La₂Zn₃Ge₄ in Cmce was studied in r2SCAN meta-GGA, where its Im ε_inter at ħω = 0.5 eV equals 78, its Im ε_inter at ħω = 0.75 eV equals 38, its Im ε_inter at ħω = 1 eV equals 28, its Im ε_inter at ħω = 1.25 eV equals 30, its Im ε_inter at ħω = 1.5 eV equals 30 and its Im ε_inter at ħω = 2 eV equals 25.
Within r2SCAN meta-GGA, Ca₂Co₂SiC in Immm is found to have an Im ε_inter at ħω = 3 eV of 8.2 and an Im ε_inter at ħω = 5 eV of 4.3.
Within r2SCAN meta-GGA, La₆ScZn₅ in Cmmm is found to have an Im ε_inter at ħω = 0.5 eV of 90, an Im ε_inter at ħω = 0.75 eV of 50, an Im ε_inter at ħω = 1 eV of 40, an Im ε_inter at ħω = 1.25 eV of 36, an Im ε_inter at ħω = 1.5 eV of 31 and an Im ε_inter at ħω = 2 eV of 19.
tetragonal iron hemiboride in I4/mcm was studied in r2SCAN meta-GGA, where its Im ε_inter at ħω = 3 eV equals 19 and its Im ε_inter at ħω = 5 eV equals 8.0.
Within r2SCAN meta-GGA, La₃CuAl₄ in Pmmn is found to have an Im ε_inter at ħω = 0.5 eV of 50, an Im ε_inter at ħω = 0.75 eV of 45, an Im ε_inter at ħω = 1 eV of 36, an Im ε_inter at ħω = 1.25 eV of 36, an Im ε_inter at ħω = 1.5 eV of 30 and an Im ε_inter at ħω = 2 eV of 22.
Within r2SCAN meta-GGA, Mg₂Ni₃Si₂ in Pmma is found to have an Im ε_inter at ħω = 0.5 eV of 54, an Im ε_inter at ħω = 0.75 eV of 38, an Im ε_inter at ħω = 1 eV of 32, an Im ε_inter at ħω = 1.25 eV of 28, an Im ε_inter at ħω = 1.5 eV of 32 and an Im ε_inter at ħω = 2 eV of 18.
Within r2SCAN meta-GGA, CsCl-type LiAu in Pm-3m is found to have an Im ε_inter at ħω = 3 eV of 5.1 and an Im ε_inter at ħω = 5 eV of 3.0.
Sc₄HfZr₃N₈ in R3̄m was studied in r2SCAN meta-GGA, where its Im ε_inter at ħω = 0.5 eV equals 1.1, its Im ε_inter at ħω = 0.75 eV equals 1.7, its Im ε_inter at ħω = 1 eV equals 2.1, its Im ε_inter at ħω = 1.25 eV equals 1.5, its Im ε_inter at ħω = 1.5 eV equals 0.95 and its Im ε_inter at ħω = 2 eV equals 0.43.
Sc₂PdSi₃ in Cm was studied in r2SCAN meta-GGA, where its Im ε_inter at ħω = 3 eV equals 15 and its Im ε_inter at ħω = 5 eV equals 9.9.
WMnP₂ in P6₃/mmc was studied in r2SCAN meta-GGA, where its Im ε_inter at ħω = 3 eV equals 14 and its Im ε_inter at ħω = 5 eV equals 12.
Within r2SCAN meta-GGA, V₄Mn₃Rh in P4/mmm is found to have an Im ε_inter at ħω = 0.5 eV of 73, an Im ε_inter at ħω = 0.75 eV of 58, an Im ε_inter at ħω = 1 eV of 31, an Im ε_inter at ħω = 1.25 eV of 24, an Im ε_inter at ħω = 1.5 eV of 27 and an Im ε_inter at ħω = 2 eV of 20.
Within r2SCAN meta-GGA, BaAuAl₂Ge in I4mm is found to have an Im ε_inter at ħω = 3 eV of 16 and an Im ε_inter at ħω = 5 eV of 6.5.
HfIr3B4 in P63/m was studied in r2SCAN meta-GGA, where its Im ε_inter at ħω = 3 eV equals 17 and its Im ε_inter at ħω = 5 eV equals 12.
Ti₂VFe in P4/mmm was studied in r2SCAN meta-GGA, where its Im ε_inter at ħω = 3 eV equals 21 and its Im ε_inter at ħω = 5 eV equals 9.4.
TiPd8Ge2 in C2/m was studied in r2SCAN meta-GGA, where its Im ε_inter at ħω = 0.5 eV equals 68, its Im ε_inter at ħω = 0.75 eV equals 55, its Im ε_inter at ħω = 1 eV equals 43, its Im ε_inter at ħω = 1.25 eV equals 33, its Im ε_inter at ħω = 1.5 eV equals 33 and its Im ε_inter at ħω = 2 eV equals 28.
HfAu2Zn3 in P6/mmm was studied in r2SCAN meta-GGA, where its Im ε_inter at ħω = 0.5 eV equals 32, its Im ε_inter at ħω = 0.75 eV equals 35, its Im ε_inter at ħω = 1 eV equals 56, its Im ε_inter at ħω = 1.25 eV equals 34, its Im ε_inter at ħω = 1.5 eV equals 23 and its Im ε_inter at ħω = 2 eV equals 15.
LaScPd₂ in P4/mmm was studied in r2SCAN meta-GGA, where its Im ε_inter at ħω = 0.5 eV equals 43, its Im ε_inter at ħω = 0.75 eV equals 22, its Im ε_inter at ħω = 1 eV equals 15, its Im ε_inter at ħω = 1.25 eV equals 18, its Im ε_inter at ħω = 1.5 eV equals 18 and its Im ε_inter at ħω = 2 eV equals 14.
CaCu₄In₈ in I4/mmm was studied in r2SCAN meta-GGA, where its Im ε_inter at ħω = 0.5 eV equals 124, its Im ε_inter at ħω = 0.75 eV equals 80, its Im ε_inter at ħω = 1 eV equals 83, its Im ε_inter at ħω = 1.25 eV equals 63, its Im ε_inter at ħω = 1.5 eV equals 46 and its Im ε_inter at ħω = 2 eV equals 27.
Within r²SCAN+rVV10, InSnSb in Cm is found to have an Im ε_inter at ħω = 3 eV of 10 and an Im ε_inter at ħω = 5 eV of 4.4.
Within r2SCAN meta-GGA, La₂Zn₄Ga₃Sn in P4̄m2 is found to have an Im ε_inter at ħω = 3 eV of 19 and an Im ε_inter at ħω = 5 eV of 7.5.
Within r2SCAN meta-GGA, La₃Pt₂Ga₉ in Immm is found to have an Im ε_inter at ħω = 3 eV of 14 and an Im ε_inter at ħω = 5 eV of 9.7.
Within r2SCAN meta-GGA, Mg₃IrPt₂ in Cmmm is found to have an Im ε_inter at ħω = 0.5 eV of 56, an Im ε_inter at ħω = 0.75 eV of 51, an Im ε_inter at ħω = 1 eV of 45, an Im ε_inter at ħω = 1.25 eV of 31, an Im ε_inter at ħω = 1.5 eV of 27 and an Im ε_inter at ħω = 2 eV of 18.
RhSbTe₄ in P2/m was studied in r²SCAN+rVV10, where its Im ε_inter at ħω = 0.5 eV equals 50, its Im ε_inter at ħω = 0.75 eV equals 23, its Im ε_inter at ħω = 1 eV equals 26, its Im ε_inter at ħω = 1.25 eV equals 39, its Im ε_inter at ħω = 1.5 eV equals 33 and its Im ε_inter at ħω = 2 eV equals 32.
SrPd6In6 in Immm was studied in r2SCAN meta-GGA, where its Im ε_inter at ħω = 3 eV equals 9.6 and its Im ε_inter at ħω = 5 eV equals 5.3.